Gd3Ni6Ga2 in Im-3m | PBE+U | volume: 16.3 Å³/atom
ordered Cd0.2Mg0.8S0.2Se0.8 in Imm2, #44 | PBEsol+U | calculated smallest direct gap: 2.047 eV
VReTe4 in P-6m2, #187, at a pressure of 0.5 GPa | DFT (LDA) | density of states within about 0.2 eV of the Fermi level: 0.729 states/eV per atom | spin polarisation near the Fermi level: -29.26 % | largest spin moment on one atom: 0.674 μB
HfW2MoN2 in P4mm, #99 | SevenNet-0 (machine-learned potential) | bulk modulus: 273 GPa
TiPb3O6 in P4/mmm, #123 | SevenNet-l3i5 (machine-learned potential) | lowest optical phonon at the zone centre (negative if imaginary): -257.6 cm⁻¹
Li2BiNbO6 in P4/m, #83, at a pressure of 16 GPa | DFT-PBEsol | calculated smallest direct gap: 0.230 eV
rocksalt SnP | DFT-PBE | volume: 21.8 Å³/atom
BaMnPAs in I4/mmm, #139, -1.6% (110) biaxial strain | DFT-PBEsol | strain normal to the (110) plane: 0.834 %